Calculated properties

| crystal | method | remark | calculated band gap of the dielectric [eV] |
|---|---|---|---|
| a-Ga0.8Zr0.2O0.97N0.42/4H-SiC heterojunction | dielectric-dependent PBE0 | a learned potential made the glass | 3.705 |
| a-Si0.7La0.3O1.85/GaN heterojunction | dielectric-dependent PBE0 | a learned potential made the glass | 7.903 |
| amorphous Ca0.8Ti0.2O1.2 on 4H-SiC | dielectric-dependent PBE0 | a learned potential made the glass | 5.394 |
| a-AlO1.29N0.14/GaAs heterojunction | dielectric-dependent PBE0 | a learned potential made the glass; this method failed its lab check | 6.479 |